First-principles data

Be-alloyed rock-salt MgO containing 4 Be in place of Mg per 16 formula units, one quasi-random atomic arrangement, (001) film strained +2% along both in-plane directions, symmetry P1, pseudo-cubic axes ordered a ≤ b
functional: r2SCAN+rVV10
remark: not checked against measurements; includes local shifts around the defects
polar displacement parallel to a averaged over magnesium sites: 0.057 Å
polar displacement parallel to b averaged over magnesium sites: 0.060 Å
mean Mg polar displacement along the c axis: 0.064 Å
formal-charge ionic polarization: 53.3 μC/cm²